Simulation summary

LiLaAg2P2 (lithium lanthanum silver phosphide) in P-3m1, trigonal by PET-OMAD-S (machine-learned potential) (remark: without LO-TO splitting) → ω_max(Γ) 295 cm⁻¹
Mo2Si3C5 in Cm, monoclinic by PBEsol+DMFT → maximum PM-phase persistent d-shell moment 0.183 Bohr magnetons, maximum instantaneous local moment of a d shell 1.737 Bohr magnetons
Sc5Si3 (scandium silicide) in I4/mcm, tetragonal, (101)-oriented surface, d_slab = 9.5 Å by GGA-PBEsol → WF 3.43 eV
HfTiNbN3 (hafnium titanium niobium nitride) in P3m1, trigonal by GGA-PBEsol → elastic stiffness constant C33 470.2 GPa, elastic stiffness constant C44 222.6 GPa, ν_VRH 0.256, polycrystalline P-wave velocity 7.428 km/s, transverse acoustic velocity v_T in polycrystalline form 4.257 km/s, Θ_D (elastic) 644.4 K
Tl2WCl4Br2 in C2/m, (001) surface, 11.4 Å film by GGA-PBEsol → WF 4.52 eV
NbCoGe (niobium cobalt germanide) in F-43m, cubic, neutral Co self-interstitial (Co_i), supercell of 48 atoms by r2SCAN+rVV10 (remark: doubtful: the moment doesn't fit the electron count, so bands are partly filled on this k-mesh) → total spin moment m_s of the cell 2.556 Bohr magnetons, largest local magnetic moment (spin contribution) 1.583 Bohr magnetons
LiTlHgTe2 (lithium thallium mercury telluride) in C2/m, monoclinic, (001)-oriented surface, d_slab = 9.1 Å by rev-vdW-DF2 → EA 3.57 eV
Ni-Rh-Pd compound Ni7RhPd2 in C2, monoclinic by GGA-PBEsol → mean atomic volume 11.7 Å³/atom